First-principles data

r2SCAN+rVV10 predicts that C5H6LiN3O3 [P2_1/c] has a band gap pressure coefficient of -37.9 meV/GPa, a theoretical band gap volume deformation potential of 0.83 eV, a theoretical change in the smallest direct energy gap per unit volumetric strain of 0.15 eV and an incompressibility K of 22.0 GPa. DFT-r2SCAN gives AgPd(IO3)3 [P-1] a band gap pressure coefficient of -16.7 meV/GPa, a theoretical band gap volume deformation potential of 0.42 eV, a theoretical change in the smallest direct energy gap per unit volumetric strain of 0.07 eV and an incompressibility K of 25.1 GPa. DFT-r2SCAN predicts that GeNb2O6 [R3] has a band gap pressure coefficient of -46.7 meV/GPa, a theoretical band gap volume deformation potential of 2.89 eV, a theoretical change in the smallest direct energy gap per unit volumetric strain of 2.68 eV and an incompressibility K of 61.9 GPa. r2SCAN+U gives AgMgNiF6 [C2/c] a band gap pressure coefficient of -18.5 meV/GPa, a theoretical band gap volume deformation potential of 1.43 eV, a theoretical change in the smallest direct energy gap per unit volumetric strain of 1.57 eV, a logarithmic derivative of the magnetic moment with respect to volume of 0.01 and an incompressibility K of 77.5 GPa. DFT-r2SCAN gives LiZnAlF6 [P-31c] a band gap pressure coefficient of 43.5 meV/GPa, a theoretical band gap volume deformation potential of -2.37 eV, a theoretical change in the smallest direct energy gap per unit volumetric strain of -2.37 eV and an incompressibility K of 54.4 GPa. DFT-r2SCAN predicts that LuInO3 [P6_3cm] has a band gap pressure coefficient of 15.5 meV/GPa, a theoretical band gap volume deformation potential of -2.58 eV, a theoretical change in the smallest direct energy gap per unit volumetric strain of -2.08 eV and an incompressibility K of 166 GPa. r2SCAN+rVV10 predicts that Mo3Te4Se2 [P3m1] has a band gap pressure coefficient of 47.1 meV/GPa, a theoretical band gap volume deformation potential of -1.46 eV, a theoretical change in the smallest direct energy gap per unit volumetric strain of -1.46 eV and an incompressibility K of 31.0 GPa. r2SCAN+U gives Cs2CrH4F10 [P21/c] a band gap pressure coefficient of -9.3 meV/GPa, a theoretical band gap volume deformation potential of 0.16 eV, a theoretical change in the smallest direct energy gap per unit volumetric strain of 0.13 eV, a logarithmic derivative of the magnetic moment with respect to volume of 0.01 and an incompressibility K of 16.7 GPa. r2SCAN+rVV10 gives LaAgTe2 [P2/m] a band gap pressure coefficient of -94.2 meV/GPa, a theoretical band gap volume deformation potential of 3.60 eV, a theoretical change in the smallest direct energy gap per unit volumetric strain of 3.98 eV and an incompressibility K of 38.2 GPa. DFT-r2SCAN predicts that Ag3TiF7 [R3m] has a band gap pressure coefficient of -13.3 meV/GPa, a theoretical band gap volume deformation potential of 0.93 eV, a theoretical change in the smallest direct energy gap per unit volumetric strain of 0.82 eV and an incompressibility K of 69.7 GPa. r2SCAN+rVV10 predicts that CsSH [I4/m] has a band gap pressure coefficient of -51.1 meV/GPa, a theoretical band gap volume deformation potential of 0.93 eV, a theoretical change in the smallest direct energy gap per unit volumetric strain of 0.93 eV and an incompressibility K of 18.2 GPa. r2SCAN+rVV10 predicts that Sr5SnSe6 [C2/m] has a band gap pressure coefficient of -84.7 meV/GPa, a theoretical band gap volume deformation potential of 4.06 eV, a theoretical change in the smallest direct energy gap per unit volumetric strain of 3.78 eV and an incompressibility K of 47.9 GPa. DFT-r2SCAN predicts that CeCuOS [P4/nmm] has a band gap pressure coefficient of -36.9 meV/GPa, a theoretical band gap volume deformation potential of 3.24 eV, a theoretical change in the smallest direct energy gap per unit volumetric strain of 2.38 eV, a logarithmic derivative of the magnetic moment with respect to volume of 0.12 and an incompressibility K of 87.8 GPa. r2SCAN+rVV10 gives Ba6PdSe5 [C2/m] a band gap pressure coefficient of -48.8 meV/GPa, a theoretical band gap volume deformation potential of 1.90 eV, a theoretical change in the smallest direct energy gap per unit volumetric strain of 1.75 eV and an incompressibility K of 38.9 GPa. DFT-r2SCAN predicts that Ba6Mg11F34 [P-1] has a band gap pressure coefficient of 60.4 meV/GPa, a theoretical band gap volume deformation potential of -4.03 eV, a theoretical change in the smallest direct energy gap per unit volumetric strain of -3.96 eV and an incompressibility K of 66.7 GPa. DFT-r2SCAN gives Sr2CuO2F2 [I4/mmm] a band gap pressure coefficient of 2.5 meV/GPa, a theoretical band gap volume deformation potential of -0.25 eV, a theoretical change in the smallest direct energy gap per unit volumetric strain of -1.47 eV, a logarithmic derivative of the magnetic moment with respect to volume of 0.13 and an incompressibility K of 101 GPa. DFT-r2SCAN gives Sr3B6O11(OH)2 [P-1] a band gap pressure coefficient of 73.0 meV/GPa, a theoretical band gap volume deformation potential of -6.42 eV, a theoretical change in the smallest direct energy gap per unit volumetric strain of -6.42 eV and an incompressibility K of 87.9 GPa. DFT-r2SCAN predicts that YCuSe2 [C2/m] has a band gap pressure coefficient of -48.7 meV/GPa, a theoretical band gap volume deformation potential of 2.68 eV, a theoretical change in the smallest direct energy gap per unit volumetric strain of 2.62 eV and an incompressibility K of 55.1 GPa. DFT-r2SCAN predicts that Ba2Zn3F10 [C2/m] has a band gap pressure coefficient of 49.6 meV/GPa, a theoretical band gap volume deformation potential of -3.74 eV, a theoretical change in the smallest direct energy gap per unit volumetric strain of -3.77 eV and an incompressibility K of 75.5 GPa. DFT-r2SCAN predicts that HfZnPN [R-3m] has a band gap pressure coefficient of 14.0 meV/GPa, a theoretical band gap volume deformation potential of -1.86 eV, a theoretical change in the smallest direct energy gap per unit volumetric strain of -1.67 eV and an incompressibility K of 133 GPa. DFT-r2SCAN predicts that CsPb(CO3)F [P-6m2] has a band gap pressure coefficient of -12.2 meV/GPa, a theoretical band gap volume deformation potential of 0.60 eV and an incompressibility K of 49.4 GPa. DFT-r2SCAN gives CsK2CoO2 [I4/mmm] a band gap pressure coefficient of 36.7 meV/GPa, a theoretical band gap volume deformation potential of -1.21 eV, a theoretical change in the smallest direct energy gap per unit volumetric strain of -1.21 eV, a logarithmic derivative of the magnetic moment with respect to volume of 0.14 and an incompressibility K of 33.0 GPa. DFT-r2SCAN predicts that high boracite (Mg3B7O13Cl) has a band gap pressure coefficient of 53.5 meV/GPa, a theoretical band gap volume deformation potential of -8.47 eV, a theoretical change in the smallest direct energy gap per unit volumetric strain of -8.40 eV and an incompressibility K of 158 GPa. DFT-r2SCAN predicts that ScSnTaO6 [P4_2nm] has a band gap pressure coefficient of 13.9 meV/GPa, a theoretical band gap volume deformation potential of -2.91 eV, a theoretical change in the smallest direct energy gap per unit volumetric strain of -2.91 eV and an incompressibility K of 209 GPa. r2SCAN+U gives BaMo2(P2O7)2 [C2/c] a band gap pressure coefficient of 66.9 meV/GPa, a theoretical band gap volume deformation potential of -3.92 eV, a logarithmic derivative of the magnetic moment with respect to volume of 0.01 and an incompressibility K of 58.6 GPa. r2SCAN+rVV10 gives RbAg2IBr2 [P21/m] a band gap pressure coefficient of -56.0 meV/GPa, a theoretical band gap volume deformation potential of 0.76 eV, a theoretical change in the smallest direct energy gap per unit volumetric strain of 0.76 eV and an incompressibility K of 13.6 GPa. DFT-r2SCAN gives NaNdP4O12 [P2_1/c] (remark: 4f levels left out) a band gap pressure coefficient of 83.1 meV/GPa, a theoretical band gap volume deformation potential of -4.16 eV, a theoretical change in the smallest direct energy gap per unit volumetric strain of -4.18 eV and an incompressibility K of 50.0 GPa. r2SCAN+rVV10 gives C40H24S2 [P-1] a band gap pressure coefficient of -150 meV/GPa, a theoretical band gap volume deformation potential of 1.74 eV, a theoretical change in the smallest direct energy gap per unit volumetric strain of 1.74 eV and an incompressibility K of 11.6 GPa. DFT-r2SCAN predicts that Ca2ScF7 [P21/c] has a band gap pressure coefficient of 11.7 meV/GPa, a theoretical band gap volume deformation potential of -0.97 eV, a theoretical change in the smallest direct energy gap per unit volumetric strain of -0.78 eV and an incompressibility K of 83.2 GPa. r2SCAN+rVV10 predicts that Ca5Sn2Te2 [Cmce] has a band gap pressure coefficient of 24.3 meV/GPa, a theoretical band gap volume deformation potential of -1.02 eV, a theoretical change in the smallest direct energy gap per unit volumetric strain of -0.13 eV and an incompressibility K of 42.0 GPa. DFT-r2SCAN gives Ba2InNbO6 [P4/mmm] a band gap pressure coefficient of -35.4 meV/GPa, a theoretical band gap volume deformation potential of 5.25 eV, a theoretical change in the smallest direct energy gap per unit volumetric strain of 0.80 eV and an incompressibility K of 148 GPa. DFT-r2SCAN gives CuMg30AlO32 [P4/mmm] a band gap pressure coefficient of 35.9 meV/GPa, a theoretical band gap volume deformation potential of -6.01 eV and an incompressibility K of 168 GPa.